DFT (LDA) run on A15 V3Ge (space group Pm-3n, cubic), Mo-on-vanadium substitution, 16.7% Mo doping finished: density of states within about 0.4 eV of the Fermi level = 1.093 states/eV per atom